When the F<sub>O</sub>–Ti<sub>Zr</sub> complex in monoclinic ZrO<sub>2</sub> (charge 0, spin 1/2, on the O site with 3 Zr at a mean 2.09 Å, about C1 symmetry, nucleus: Zr with 7 O at 2.06 to 2.29 Å, 3.38 Å from the atom with the most spin) is calculated with HSE06 hybrid DFT (remark: hardly checked against measurements for such a metal; the isotropic part is numerically unsure by about 3 MHz; the isotropic part lacks core polarization), the ⁹¹Zr hyperfine interaction tensor eigenvalue closest to zero is -4.15 MHz, the ⁹¹Zr hyperfine interaction tensor eigenvalue of second-largest magnitude is -4.71 MHz and the A(⁹¹Zr) principal value (largest in magnitude) is -5.39 MHz.